First-principles data

ωB97X-D3(BJ) predicts that gaseous SnH3(NHMe)⁻ (doublet, anion of: trihydrido(methylamido)tin) (remark: the ion is at best metastable) has a largest H–Sn–N bond angle of 166 degrees.
ωB97X-D3(BJ) predicts that gaseous SnH3(NCO)⁻ (doublet, anion of: trihydrido(isocyanato)tin) has a largest H–Sn–N bond angle of 163 degrees.